DFT results

Within r²SCAN+rVV10, I4/mmm SrO2(001) on Fm-3m Ba2MgWO6(100) is found to have a work of separation of 0.695 J m-2, a shortest interfacial contact distance of 2.06 Å and an interface dipole potential of -0.435 eV.
orthorhombic ScSi(001)/scheelite ZrGeO4(001) was studied in r²SCAN+rVV10 (remark: this method failed a lab check: work of separation), where its work of separation equals 1.77 J m-2.